{"formula": "ZnO (zinc monoxide)", "case": "pair made of substitutional Ag on the Zn site and substitutional F on the O site, ground-state structure at each charge state q", "xc": "DFT-HSE06", "remark": "not checked against measurements", "transition level above valence band (+1/0) [eV]": 0.75, "pressure coefficient of the transition level's height above the valence band (+1/0) [meV/GPa]": -2, "pressure coefficient of the transition level's depth below the conduction band (+1/0) [meV/GPa]": 18}
{"formula": "monoclinic hafnium dioxide", "sg": "P2₁/c", "case": "pair made of substitutional Ti on the Hf site and a missing O atom, O site type: 3 × Hf at mean 2.08 Å, spin polarization 1 μB at q = +1 and 2 μB at q = 0", "xc": "DD-r2SCAN", "transition level above valence band (+1/0) [eV]": 4.59, "transition level below conduction band (+1/0) [eV]": 1.99}
{"formula": "tetragonal strontium titanium oxide", "case": "substitutional Co on the Ti site, total spin moment of 2 μB in the +1 charge state and 1 μB in the 0 charge state", "xc": "DD-r2SCAN", "remark": "the same atoms are lower as another defect; the spin is unsure; depends on the cell's size; the host itself traps this carrier about as well; may include a distortion of the host itself", "transition level above valence band (+1/0) [eV]": 0.60, "transition level below conduction band (+1/0) [eV]": 3.15}
{"formula": "zinc-blende GaAs", "sg": "F-43m", "case": "vacancy of As next to interstitial H, net spin 1 μB at charge -1 and 0 μB at charge -2", "xc": "HISS", "remark": "one charge is never the lowest (negative U); the same atoms are lower as another defect; this method missed its lab check", "transition level above valence band (-1/-2) [eV]": 1.23, "transition level below conduction band (-1/-2) [eV]": 0.49}
{"formula": "ordered Hf₀.₅Zr₀.₅O₂", "sg": "Pc", "case": "pair made of substitutional Mg on the Hf site and H at an interstitial site, overall spin moment 1 μB when the defect charge is +2, 0 μB when it is +1, metastable arrangement when it is +1", "xc": "HISS", "remark": "the host itself traps this carrier about as well; this method missed its lab check", "transition level above valence band (+2/+1) [eV]": 1.11, "transition level below conduction band (+2/+1) [eV]": 5.39}
{"formula": "ordered Ga₀.₈₇₅Al₀.₁₂₅As", "sg": "F4̄3m", "case": "substitutional Mo on the Ga site, ordered-alloy cell, site 4a, As coordination number 4, mean interatomic distance to these As atoms 2.46 Å", "xc": "r2SCAN with HSE06 band edges", "remark": "spin-orbit coupling matters here, and is left out; less sure for a partly filled d or f shell; a charge may not be stable", "transition level above valence band (+1/0) [eV]": 1.02, "transition level below conduction band (+1/0) [eV]": 0.47, "transition level above valence band (0/-1) [eV]": 1.11, "transition level below conduction band (0/-1) [eV]": 0.38}
{"formula": "m-zirconium oxide", "case": "pair made of substitutional Ca on the Zr site and substitutional Cl on the O site, ground-state structure at each charge state q", "xc": "DFT-HSE06", "remark": "not checked against measurements", "transition level above valence band (-1/-2) [eV]": 5.09, "pressure coefficient of the transition level's height above the valence band (-1/-2) [meV/GPa]": 13, "pressure coefficient of the transition level's depth below the conduction band (-1/-2) [meV/GPa]": -17}
{"formula": "single interstitial Ni atom in a-ZnSnO₃", "case": "cell average, taking the minimum-energy configuration from each cell", "xc": "DFT-r2SCAN", "remark": "not checked against measurements; a learned potential made the glass; charge or spin leaves the guest in some cells; inside a band", "transition level above valence band (+3/+2) [eV]": -0.16}
{"formula": "4H-SiC", "sg": "P63mc", "case": "P on C's site next to interstitial H, on the quasi-cubic site of C, net spin 0 μB at charge +2 and 1 μB at charge +1, in a metastable form at charge +1", "xc": "DFT-r2SCAN", "remark": "one charge is never the lowest (negative U); it has rearranged away from the named sites; the pair isn't bound at some charges; this method missed its lab check", "transition level above valence band (+2/+1) [eV]": 2.17, "transition level below conduction band (+2/+1) [eV]": 0.44}
{"formula": "wurtzite AlN", "sg": "P63mc", "case": "W on Al's site, net spin 2 μB at charge +1 and 3 μB at charge 0", "xc": "HISS", "remark": "the spin is unsure; this method missed its lab check", "transition level above valence band (+1/0) [eV]": 4.53, "transition level below conduction band (+1/0) [eV]": 2.09}
{"formula": "GaAl7N8", "sg": "Cm", "case": "interstitial Pd, an ordered alloy", "xc": "DD-RSH-CAM", "remark": "a lower state may be missing; less sure for a partly filled d or f shell; this method missed its lab check", "transition level above valence band (+3/+2) [eV]": 0.52, "transition level below conduction band (+3/+2) [eV]": 5.46, "transition level above valence band (+2/+1) [eV]": 1.99, "transition level below conduction band (+2/+1) [eV]": 4.00}
{"formula": "ordered Ga₀.₅Al₀.₅Sb", "sg": "P4̄m2", "case": "C at an interstitial site, alloy with an ordered atomic arrangement", "xc": "G₀W₀@r2SCAN + r2SCAN+rVV10 relaxation energies", "remark": "a charge may not be stable; a lower state may be missing; spin-orbit coupling matters here, and is left out; not converged with the cell's size; not checked against measurements", "transition level above valence band (-1/-2) [eV]": 1.01}
{"formula": "cubic calcium difluoride", "case": "substitutional K on the Ca site", "xc": "r2SCAN with HSE06 band edges + a polaron self-interaction correction", "remark": "the host's gap may be too narrow; this method missed its lab check", "transition level above valence band (0/-1) [eV]": 2.44, "transition level below conduction band (0/-1) [eV]": 7.00}
{"formula": "platinum atom replacing sulfur in a free-standing 1T-HfS₂ monolayer", "xc": "r2SCAN+rVV10 with spin–orbit coupling", "remark": "the same atoms are lower as another defect; an unsure charge correction; such values missed their lab check", "transition level above valence band (+2/0) [eV]": -0.32, "transition level below conduction band (+2/0) [eV]": 1.88, "transition level relative to the vacuum level (+2/0) [eV]": -6.96}
{"formula": "AlSb (aluminium antimonide)", "case": "substitutional Rh on the Al site", "xc": "r2SCAN+rVV10 with HSE06 band edges", "remark": "spin-orbit coupling matters here, and is left out; less sure for a partly filled d or f shell", "transition level above valence band (+1/0) [eV]": 0.56, "transition level below conduction band (+1/0) [eV]": 1.19, "transition level above valence band (0/-1) [eV]": 0.94, "transition level below conduction band (0/-1) [eV]": 0.82, "transition level above valence band (-1/-2) [eV]": 1.40, "transition level below conduction band (-1/-2) [eV]": 0.36}
{"formula": "ordered ZnSe₀.₂₅S₀.₇₅", "sg": "P4̄3m", "case": "substitutional F on the S site, alloy with an ordered atomic arrangement", "xc": "DFT-HSE06", "remark": "the host's gap may be too narrow; this method missed its lab check", "transition level above valence band (+1/-1) [eV]": 2.32, "transition level below conduction band (+1/-1) [eV]": 0.72}
{"formula": "rutile magnesium difluoride", "sg": "P4₂/mnm", "case": "Ag at an interstitial site", "xc": "r2SCAN with HSE06 band edges", "remark": "a lower state may be missing; less sure for a partly filled d or f shell; the host's gap may be too narrow; the guest may have taken a host atom's site", "transition level above valence band (+1/-1) [eV]": 7.26, "transition level below conduction band (+1/-1) [eV]": 2.21}
{"formula": "Al7BN8", "sg": "Cm", "case": "Pt on B's site, an ordered alloy", "xc": "DD-RSH-CAM", "remark": "spin-orbit coupling matters here, and is left out; less sure for a partly filled d or f shell", "transition level above valence band (+2/+1) [eV]": 0.72, "transition level below conduction band (+2/+1) [eV]": 5.18, "transition level above valence band (+1/0) [eV]": 1.81, "transition level below conduction band (+1/0) [eV]": 4.09, "transition level above valence band (0/-1) [eV]": 2.73, "transition level below conduction band (0/-1) [eV]": 3.17}
{"formula": "substitutional Te on one Se site with an adjacent Se vacancy on the opposite side of free-standing monolayer 2H-WSe₂", "xc": "DFT-HSE06", "remark": "such values missed their lab check", "transition level above valence band (0/-1) [eV]": 1.70, "transition level below conduction band (0/-1) [eV]": 0.38, "transition level relative to the vacuum level (0/-1) [eV]": -3.77}
{"formula": "InGaZnO₄ (indium gallium zinc oxide)", "sg": "P2/m", "case": "pair made of substitutional Hf on the In site and substitutional W on the In site, with cation order, pair on In (6×O, ⟨d⟩ = 2.19 Å) and In (6×O, ⟨d⟩ = 2.19 Å), m = 1 μB (q = +3), 2 μB (q = +2), metastable structure for q = +3", "xc": "HISS", "remark": "the pair isn't bound at some charges; this method missed its lab check", "transition level above valence band (+3/+2) [eV]": 2.70, "transition level below conduction band (+3/+2) [eV]": 1.34}
{"formula": "diamond (carbon)", "case": "pair made of substitutional Mg and a monovacancy, overall spin moment 0 μB when the defect charge is 0, 1 μB when it is -1, metastable arrangement when it is -1", "xc": "DFT-r2SCAN", "remark": "may be a broken-symmetry spin state; this method missed its lab check", "transition level above valence band (0/-1) [eV]": 1.86, "transition level below conduction band (0/-1) [eV]": 2.49}
{"formula": "freestanding 2H-WS₂ (monolayer, 2% biaxial tensile strain) with one adsorbed F atom", "xc": "r2SCAN+rVV10 with spin–orbit coupling", "remark": "such values missed their lab check", "transition level above valence band (+1/0) [eV]": 0.28, "transition level below conduction band (+1/0) [eV]": 1.15, "transition level relative to the vacuum level (+1/0) [eV]": -5.51, "transition level above valence band (0/-1) [eV]": 0.88, "transition level below conduction band (0/-1) [eV]": 0.54, "transition level relative to the vacuum level (0/-1) [eV]": -4.91}
{"formula": "A-lanthanum(III) oxide", "case": "substitutional Fe on the La site, overall spin moment 6 μB when the defect charge is +3, 7 μB when it is +2, metastable arrangement when it is +3", "xc": "HISS", "remark": "the same atoms are lower as another defect; may be a broken-symmetry spin state; the host itself traps this carrier about as well; this method missed its lab check", "transition level above valence band (+3/+2) [eV]": 0.99, "transition level below conduction band (+3/+2) [eV]": 4.90}
{"formula": "rhombohedral barium titanium oxide", "case": "Pd at an interstitial site", "xc": "G₀W₀@r2SCAN + r2SCAN relaxation energies", "remark": "a lower state may be missing; less sure for a partly filled d or f shell; a charge may not be stable; the host's gap is unsure; not converged with the cell's size; not checked against measurements", "transition level above valence band (+3/+2) [eV]": 0.18, "transition level above valence band (+1/0) [eV]": 2.93}